We ran r²SCAN on an ordered alloy with As on 1 of 32 Si sites in Si (Fd-3m) (neutral Si31As cell of symmetry I-43m, in tension along [111], other stresses relaxed) (remark: run without spin, though a magnetic state lies lower at the highest stress) and found that its bond distance r_Si–As (bond with the largest elongation, ε_tensile = 20%) is 3.812 angstrom.